First-principles data

PbSiGe2 (space group No. 25), in the SnSiGe2 lattice
functional: MACE-MPA-0 (machine-learned potential)
bulk elastic modulus: 72 GPa

InAl3PAs3 (space group No. 25)
functional: BEEF-vdW
bulk elastic modulus: 65 GPa

YInCu2Te4 (space group No. 10)
functional: MACE-MPA-0+D3(BJ) (machine-learned potential)
bulk elastic modulus: 43 GPa

YRuIn5 (space group No. 123)
functional: PET-OMat-S (machine-learned potential)
bulk elastic modulus: 72 GPa